Simulation summary

Within DFT (PBEsol), the (110) facet of brannerite O6Ti2U (13.7 Å film) is found to have a nearest-neighbor distance averaged over all atoms of 1.906 Å, a geometric slab thickness excluding atomic radii of 12.79 Å and a closest atom–atom distance of 1.805 Å.
Yttrium-site tantalum (Ta_Y) in B2C2Y in I4/mcm, tetragonal (1 in 8) was studied in WC (remark: doubtful: it includes the strain energy of another functional's geometry), where its substitution energy equals 3.65 eV.
CsRbI2Cl12 in R-3m was studied in DFT (PBEsol), where its mean clamped-ion dielectric constant equals 4.316, its lowest photon energy hν with α ≥ 10 μm⁻¹ equals 2.226 eV, its reflectance R at λ = 589 nm equals 29.39 %, its RI at 589 nm equals 3.365, its extinction coefficient k at 589 nm equals 0.089 and its RI at 193 nm equals 1.310.
Within r2SCAN meta-GGA, zirconium-site yttrium (Y_Zr) in In2Ni3PdZr2 in P-4m2, tetragonal (1 in 8) is found to have a lattice parameter along the a axis of 4.498 Å, a unit cell dimension c of 6.420 Å, an average of the 14 shortest interatomic distances from the doping site of 3.010 Å and a relative change in mean atomic volume of 1.143 %.
Nb2CrPt9 in P4/mmm was studied in optPBE-vdW, where its DOS near EF (about ±0.4 eV) equals 0.642 states/eV per atom, its spin polarization ratio near the Fermi energy equals 34.38 % and its max. atomic spin moment ms equals 3.346 Bohr magnetons.
A neutral vacancy on the zirconium sublattice (V_Zr) in I2S2Zr in C2/m, monoclinic (30-atom cell, from the pure elements) was studied in optB88-vdW (remark: doubtful: it includes the strain energy of another functional's geometry), where its ΔEf equals 6.70 eV.
Within HSE06+D3(BJ), selenium-site phosphorus (P_Se) in OSeTe in P21/m, monoclinic (1 in 8) (remark: doubtful) is found to have a theoretical widest band gap in the vicinity of the Fermi level of 0.999 eV.
Within r2SCAN+D3(BJ)-ATM, yttrium-site zirconium (Zr_Y) (9-fold site) in I3Y2 in C2/m, monoclinic (1 in 12) is found to have a substitution energy of 1.26 eV.